When Zr2AuIn (space group Pmmm) is calculated with DFT-r2SCAN, the ΔH_f is -0.47 eV per atom.
We ran DFT-r2SCAN on Ti3Ta2B6 (space group Cmmm) and found that its ΔH_f is -0.96 eV per atom.
We ran DFT-r2SCAN on MgNiPd6 (space group P4/mmm, No. 123) and found that its ΔH_f is -0.21 eV per atom.
When ordered Rb0.5K1.5NaAs (space group P3m1, No. 156) is calculated with r²SCAN+rVV10, the ΔH_f is -0.51 eV per atom.
We ran r²SCAN+U on Tl2ZnFeF6 (space group Immm) and found that its ΔH_f is -2.34 eV per atom.
We ran DFT-r2SCAN on Rh5Zn6 (space group Immm, No. 71) and found that its ΔH_f is -0.38 eV per atom.
When ZrCu2Zn (space group F-43m, No. 216) is calculated with DFT-r2SCAN, the ΔH_f is -0.17 eV per atom.
When RbNaHfCl6 (space group P-31c, No. 163) is calculated with r²SCAN+rVV10, the ΔH_f is -2.24 eV per atom.